First-principles data

PBEsol on HSE06 geometries run on β-silicon nitride, O_N–C_Si pair, charge 0, spin 1/2, on the N site with 3 Si at a mean 1.73 Å, about Cs symmetry, nucleus: Si with 4 N at 1.73 to 1.74 Å, 4.68 Å from the atom with the most spin, mean of 2 alike (remark: the isotropic part lacks core polarization) finished: ²⁹Si a_iso = -7.54 MHz, anisotropic ²⁹Si hyperfine constant b (A∥ = a + 2b) = 0.13 MHz
r2SCAN on HSE06 geometries run on silicon, V_Si–Al_Si pair, charge -1, spin 1, about D3d symmetry, nucleus: Si with 4 Si at 2.36 to 2.39 Å, 4.0 Å from the atom with the most spin, mean of 6 alike (remark: the ground state is unsure; the isotropic part lacks core polarization) finished: ²⁹Si a_iso = -4.22 MHz, anisotropic ²⁹Si hyperfine constant b (A∥ = a + 2b) = -0.91 MHz
HSE06 run on alpha-quartz SiO2 (P3221), B on Si's site next to C on O's site, charge -1, spin 1, about C1 symmetry, nucleus: Si with 3 O at 1.63 to 1.64 Å and 1 C at 1.78 Å, 1.78 Å from the atom with the most spin (remark: the isotropic part lacks core polarization) finished: ²⁹Si a_iso = 28.1 MHz, anisotropic ²⁹Si hyperfine constant b (A∥ = a + 2b) = 2.75 MHz
DD-PBE0 on HSE06 geometries run on 4H-silicon carbide (P6_3mc, #186), V_C–Mg_Si pair, 4H polytype, charge +1, spin 1/2, on the hexagonal site of Si and the quasi-cubic site of C, about C1 symmetry, nucleus: Si with 4 C at 1.86 to 1.89 Å, 1.86 Å from the atom with the most spin (remark: the isotropic part lacks core polarization) finished: ²⁹Si a_iso = 23.2 MHz, anisotropic ²⁹Si hyperfine constant b (A∥ = a + 2b) = -0.22 MHz